First-principles data

Calculations on FeMn$_{4}$Ni$_{4}$ (space group I4/mmm) with PET-OMat-S (machine-learned potential) (remark: not the ground state) yield a bulk modulus of 112 GPa.

With optB88-vdW, we obtain for ZrSn2S4Se2 (space group C2/m) (-1.5% biaxial strain in the (001) plane) an energy relative to the unstrained cell of 4.455 meV/atom and a mean in-plane stress, positive in tension of -1.959 GPa.

Calculations on NiAu3In (space group I4mm) (at 5 GPa) with DFT-PBEsol yield a density of states within about 0.2 eV of the Fermi level of 0.499 states/eV per atom.

With PET-OMAD-S (machine-learned potential), we obtain for BeHgPbSe4 (space group I-4) a bulk modulus of 34 GPa.

With DFT-r2SCAN, we obtain for Cd$_{2}$Zn$_{5}$S$_{7}$ (space group R3m) a hole mass (harmonic mean over directions) of 0.615 m_e.

Calculations on Ga$_{3}$Al$_{5}$P$_{7}$As (space group R3m) with DFT-PBEsol yield a volume of 20.6 Å³ per atom.

With DFT-HSE06, we obtain for Ba$_{3}$Sc$_{2}$Bi$_{4}$ (space group C2/m) (+0.75% biaxial strain in the (100) plane) a computed smallest direct gap of 0.952 eV.

Calculations on C$_{4}$H$_{12}$Sb$_{10}$S$_{8}$ (space group P$\bar{1}$) (at 2 GPa) with rVV10 yield a volume of 18.7 Å³ per atom.

With DFT-r2SCAN, we obtain for NaBaAgHfS$_{4}$ (space group P$\bar{4}$2c) an onset of strong absorption (10 per μm) of 3.098 eV, a reflectance at 589 nm of 19.17 %, a refractive index at 589 nm of 2.557, an extinction coefficient at 589 nm of 0.044, a refractive index at 193 nm of 1.923 and an extinction coefficient at 193 nm of 1.526.

With non-SCC DFTB+LJ (tight binding), we obtain for C$_{52}$H$_{46}$O$_{4}$ (space group P$\bar{1}$) (at 4 GPa) a computed band gap of 2.18 eV.

With DFT-PBEsol, we obtain for InGaO$_{3}$ (space group P6$_{1}$) (-3% uniaxial strain along [0001]) (remark: doubtful) a hole mass (harmonic mean over directions) of 5.883 m_e.

With PET-OMat-S (machine-learned potential), we obtain for Hf$_{2}$Ir$_{2}$Co$_{2}$GaAl (space group P$\bar{4}$m2) (remark: without LO-TO splitting) a top optical phonon of 294 cm⁻¹.